| crystal | system | theory | remark | result |
|---|---|---|---|---|
| gaseous RuMe | name: methylruthenium | ωB97M-V//ωB97X-D3(BJ) | not checked against measurements; a ground state's spin is unsure | adiabatic IE 7.51 eV |
| gaseous RhI | name: rhodium monoiodide | ωB97M-V//ωB97X-D3(BJ) | not checked against measurements; includes a large, rough spin-orbit shift; a ground state's spin is unsure | adiabatic IE 8.28 eV |
| gaseous CH | name: methylidyne | r2SCAN-D4//ωB97X-D3(BJ) | - | adiabatic IE 10.95 eV |
| gaseous NiOF | name: fluorooxonickel | r2SCAN-D4//ωB97X-D3(BJ) | not checked against measurements; the double hybrid and the other functionals disagree; a ground state's spin is unsure | adiabatic IE 11.61 eV |
| gaseous MgI2 | name: magnesium diiodide | r2SCAN-D4//ωB97X-D3(BJ) | not checked against measurements | adiabatic IE 9.42 eV; electron affinity at the fixed neutral geometry 0.58 eV; EA_adiab 1.40 eV; vertical detachment energy of the anion 2.04 eV |
| gaseous NbF5(C2H4) | name: (ethylene)pentafluoroniobium | PBE0-D3(BJ)//ωB97X-D3(BJ) | not checked against measurements; DFT may falsely share the charge between the ion's pieces | adiabatic IP (cation fragments into a weakly bound complex) 9.95 eV |
| gaseous Ga(NH2)3 | name: triamidogallium | PBE0-D3(BJ)//ωB97X-D3(BJ) | not checked against measurements | adiabatic IE 8.61 eV |
| gaseous C6H11 (SMILES [CH]1CCCCC1) | - | ωB97M-V//ωB97X-D3(BJ) | not checked against measurements | adiabatic IE 6.91 eV |
| gaseous IrCl3 | name: iridium trichloride | PBE0-D3(BJ)//ωB97X-D3(BJ) | not checked against measurements; a ground state's spin is unsure | adiabatic IE 9.38 eV; EA_adiab 3.27 eV; vertical detachment energy of the anion 3.48 eV |
| gaseous ClO | name: chlorine monoxide | ωB97M-V//ωB97X-D3(BJ) | - | adiabatic IE 10.82 eV; EA_adiab 2.19 eV |
| gaseous SO2H2 | name: dihydridodioxosulfur | PBE0-D3(BJ)//ωB97X-D3(BJ) | not checked against measurements; the ion is at best metastable | adiabatic IE 11.60 eV; vertical detachment energy of the anion 1.66 eV |
| gaseous Ga(NHtBu) | name: (tert-butylamido)gallium | ωB97M-V//ωB97X-D3(BJ) | not checked against measurements | adiabatic IE 7.65 eV |